Calculations on the recoil ejection of Cl from the surface of Cl-terminated Ge(111) (one Cl per surface Ge atom) (outermost Cl atom with 1 Cl-Ge bond to the surface, recoil along the outward surface normal, 1.25 nm² cell, 0 K) with r²SCAN (remark: Bader's method divides the host's own bonds unreliably) yield an avg. Bader charge (bonded Ge neighbors, pre-kick) of 0.49 e.